Calculated properties

We ran rev-vdW-DF2//r2SCAN+rVV10 on NO adsorbed on Si0.5Ge0.5(100)-(2×1), with one Cl on each dimer atom (coverage 0.82 per nm², reacted: its N on 1 Ge and 1 Si, its O on 1 Si, inserted into a surface bond, and in the surface 2 Ge-Si bonds opened) (remark: not checked against measurements; one random arrangement of the alloy; other products may be lower) and found that its ΔE_ads, reactive, from the gas phase (exothermic < 0) is -1.02 eV.